DFT results

PW91 gives the (10-10) surface plane of trigonal SnO<sub>2</sub> (tin dioxide) [P3<sub>1</sub>21, #152] (7.6 Å thin film) a conduction band minimum below the vacuum level of 5.61 eV. Experimentally, SnO2 (P42/mnm) has an electron affinity of 4.8 eV. PBE+D3(BJ) predicts that a 2D form of Br<sub>2</sub>NbSSe [#12] (layer count 2) has a conduction band minimum below the vacuum level of 4.41 eV. PBE gives the (11-20) surface of CdHgZnSe3 [P3m1] (6.3 Å film) a conduction band minimum below the vacuum level of 4.20 eV. BLYP predicts that ferroelectric orthorhombic zirconia(100) surface (10.6 Å thin film) has a conduction band minimum below the vacuum level of 3.21 eV. As measured, ZrO2 (phase not stated) has an electron affinity of 2.5 eV. PBE predicts that trigonal PbSiGe<sub>2</sub>(11-20) surface [P3m1, #156] (4.2 Å thin film) has a conduction band minimum below the vacuum level of 4.32 eV. r²SCAN gives the (001) surface plane of titanium dioxide(B) (18.8 Å thin film) a conduction band minimum below the vacuum level of 4.27 eV. When TiO2 (rutile, P42/mnm) is measured, the electron affinity is 3.9 eV (approximate). r²SCAN gives rhombohedral Cs<sub>4</sub>CdAsP(11-20) surface [R3m, #160] (9.3 Å thin film) a conduction band minimum below the vacuum level of 1.84 eV. LDA predicts that rhombohedral Hg<sub>2</sub>PBr(11-20) surface [R3m, #160] (6.5 Å thin film) has a conduction band minimum below the vacuum level of 4.18 eV. LAK gives orthorhombic barium germanate(001) surface (12.8 Å thin film) a conduction band minimum below the vacuum level of 1.39 eV. PBEsol+D3 gives the (11-20) surface plane of trigonal Ca<sub>2</sub>NH (calcium nitride hydride) [P-3m1, #164] (7.0 Å thin film) a conduction band minimum below the vacuum level of 1.54 eV. PBEsol gives rock-salt lithium fluoride(110) surface (21.3 Å thin film) a conduction band minimum below the vacuum level of 0.95 eV. Measurements on LiF (Fm-3m) find an electron affinity of 1 eV (nanostructure, 15 nm nanocrystalline film on Si(001), not epitaxial, (e). PBE+D3(BJ) predicts that a 2D slab of rhombohedral InTe (indium monotelluride) [R3m, #160] (N = 2 layers) has a conduction band minimum below the vacuum level of 4.08 eV. RPBE gives a (11-20)-oriented film of GeTe (germanium telluride) (approximately 13 Å thick, with Sn on the outermost Ge sites) a conduction band minimum below the vacuum level of 3.75 eV. PBE0@PBE predicts that a neutral missing S atom (next to 3 Bi) in a sheet of SnBiSbS<sub>4</sub> (periodic cell with 28 atoms) (remark: doubtful) has a conduction band minimum below the vacuum level of 4.67 eV. LDA predicts that a 2D slab of Ge<sub>2</sub>SSe has a conduction band minimum below the vacuum level of 3.58 eV. LDA predicts that ilmenite-type magnesium metagermanate(11-20) surface [R-3, #148] (4.9 Å thin film) has a conduction band minimum below the vacuum level of 4.44 eV.